Calculated properties

r2SCAN run on rhombohedral Co2Ni3Pt2 [R3m, No. 160], Ag-for-Ni substitution (AgNi) (site 2 of 3), doped with 8.33% silver finished: near-Fermi-level density of states (DOS, window half-width ≈ 0.4 eV) = 0.960 states/eV per atom, spin polarisation near the Fermi level = -69.10 %, total spin moment m_s of the cell = 25.18 Bohr magnetons, maximum site-projected spin moment = 2.078 Bohr magnetons
HSE12 run on Cd3HgS2Se2 [R3m], (11-20) surface, 6.3 Å film (remark: doubtful: it includes the strain energy of another functional's geometry) finished: E_surf = 0.34 J m-2
HSE06 run on monoclinic AsCsH [C2/m, No. 12] finished: computed widest gap in the density of states around E_F = 1.226 eV, computed highest occupied to lowest unoccupied eigenvalue gap = 1.226 eV
r2SCAN run on hexagonal BRu [P-6m2, No. 187] finished: near-Fermi-level density of states (DOS, window half-width ≈ 0.4 eV) = 0.281 states/eV per atom
PBEsol run on tetragonal CrPd4 [I4/m, No. 87] (remark: not the ground state) finished: near-Fermi-level density of states (DOS, window half-width ≈ 0.2 eV) = 1.290 states/eV per atom, spin polarisation near the Fermi level = 57.96 %, maximum site-projected spin moment = 2.873 Bohr magnetons
HSE06 run on tetragonal CoLaPdSb2 [P4/nmm, No. 129] finished: near-Fermi-level density of states (DOS, window half-width ≈ 0.2 eV) = 0.310 states/eV per atom
HSE06 run on monoclinic Al2GaIn3P6 [Pm, No. 6], neutral Ga-on-Al antisite (GaAl) (site 1 of 2), vs. pure elements, 24 atoms/cell (remark: doubtful: it includes the strain energy of another functional's geometry) finished: E_form = 0.47 eV
r2SCAN run on alpha-CaF2, Nb-for-Ca substitution (NbCa), doped with 12.5% niobium finished: a = 5.419 angstrom, average bond length at the dopant site (8 nearest neighbors) = 2.317 angstrom, relative change in volume per atom = -1.089 %